compound & system & method & remark & mean reaction energy (from zero up to this coverage) [eV] & mean reaction energy (from 3.4 per nm² up to this coverage) [eV] \\
\hline
Cl-terminated Si(100)-(2×1), one Cl per dimer atom, after substituting F for 5.1 Cl per nm² & reaction Cl(surface) + HF(g) → F(surface) + HCl(g), 1.18 nm² cell & rev-vdW-DF2//r2SCAN+rVV10 & r2SCAN+rVV10 missed its lab check on metals & -0.13 & -0.13 \\